Formula  Symmetry  System  Method  Remark  Result
BaCr2B2O7  C2  -  PBE+U  -  volume per atom 15.9 Å3/atom
ordered NiGe0.25Si0.75  P2_1  biaxially strained by -1.5% in the (001) plane  DFT-PBEsol  -  density of states N(E) averaged over approximately E_F ± 0.4 eV 0.276 states/eV per atom; E(ε) − E(0) 3.078 meV atom⁻¹; mean in-plane normal stress in the tension-positive convention -2.230 GPa
Zn5Ga  P-6m2  -1.5% uniaxial strain along [1-100]  DFT-PBEsol  doubtful: the k-mesh, or the interpolation on it, may be too coarse  density of states N(E) averaged over approximately E_F ± 0.2 eV 0.262 states/eV per atom
ordered Cd0.25Zn0.75S0.5Te0.5  Cmm2  -  PBE+D3  -  volume per atom 25.8 Å3/atom